DFT results

Compound  System  Theory  Remark  Result
bare a-InGaZnO4  reaction TiCl4 → TiCl3* + Cl* (dissociative adsorption), 1.16 nm² cell  r2SCAN+rVV10  one patch of a glass that a learned potential made  Ti–O interatomic distance for the new bond in the product structure 1.82 Å; Cl–Ga interatomic distance for the new bond in the product structure 2.37 Å
hydroxylated (001) surface of anatase TiO2, bearing 4.7 terminal OH groups per square nanometre  reaction O-TiCl3* + O → O-TiOCl2* + Cl (ligand's substitution by a radical; following O-H* + TiCl4 → O-TiCl3* + HCl; the grafted Ti is bonded to one O and one OH of the surface), 1.28 nm² cell  r2SCAN+rVV10  -  interatomic distance of the newly created Ti-O bond in the reaction product 1.66 Å